At the r2SCAN level, zinc telluride (F$\bar{4}$3m) (under (111)[11$\bar{2}$] shear, all other stress components relaxed) shows a shear modulus G at small strain of 20 GPa.